Crystal & Space group & Case & Functional & Remark & Surface energy [J m⁻²] \\
\hline
(100)-oriented Co$_4$Ni$_5$ surface & I4/mmm, tetragonal & film thickness 14.7 Å & HSE & doubtful: it includes the strain energy of another functional's geometry & 1.74 \\
(0001)-oriented MgAg$_3$ surface & P6$_3$/mmc, hexagonal & film thickness 4.7 Å & GGA-PBEsol & - & 0.94 \\
(100)-oriented Zr$_3$Al$_2$ surface & P4$_2$/mnm, tetragonal & film thickness 3.8 Å & HSE & doubtful: it includes the strain energy of another functional's geometry & 2.07 \\
Zr3AlN & Cmcm & (110) surface, 12.8 Å film & r2SCAN+SOC & doubtful: it includes the strain energy of another functional's geometry & 2.16 \\
(100)-oriented SrIr$_2$Si$_2$ surface & I4/mmm, tetragonal & film thickness 8.2 Å & HSE & doubtful: it includes the strain energy of another functional's geometry & 1.69 \\
(10$\bar{1}$0)-oriented ZrRuAl surface & P$\bar{6}$2m, hexagonal & film thickness 21.0 Å & HSE12s & doubtful: it includes the strain energy of another functional's geometry & 1.90 \\
BaLaSi2 & Cmcm & (100) surface, 6.8 Å film & PET-MAD-S 1.6 (machine-learned potential) & - & 1.05 \\
(110)-oriented Ba$_2$LaRhO$_6$ surface & Fm$\bar{3}$m, cubic & film thickness 12.0 Å & BLYP & doubtful: it includes the strain energy of another functional's geometry & 0.93 \\
(001)-oriented MgIn$_8$ surface & I4/mmm, tetragonal & film thickness 7.3 Å & WC & doubtful: it includes the strain energy of another functional's geometry & 0.43 \\
(0001)-oriented Mn$_3$Ge surface & P6$_3$/mmc, hexagonal & film thickness 6.2 Å & MACE-MPA-0 (machine-learned potential) & - & 1.58 \\
(010)-oriented SrAu$_3$Sn$_3$ surface & Pmmn, orthorhombic & film thickness 11.2 Å & HSE & doubtful: it includes the strain energy of another functional's geometry & 0.72 \\
(010)-oriented Ca$_2$N$_2$S surface & C2/c, monoclinic & film thickness 5.8 Å & GGA-PBEsol & - & 0.69 \\
(001)-oriented FeZn$_2$ surface & Cmcm, orthorhombic & film thickness 8.4 Å & SevenNet-l3i5 (machine-learned potential) & - & 1.08 \\
(010)-oriented K$_2$PdS$_2$ surface & Cmc2$_1$, orthorhombic & film thickness 11.5 Å & AM05 & doubtful: it includes the strain energy of another functional's geometry & 0.53 \\
(110)-oriented Ca$_2$Ni$_3$O$_8$ surface & C2/m, monoclinic & film thickness 15.0 Å & HSE & - & 1.15 \\
SrPt2GaAl & I-4m2 & (100) surface, 10.5 Å film & MACE-MPA-0 (machine-learned potential) & - & 0.95 \\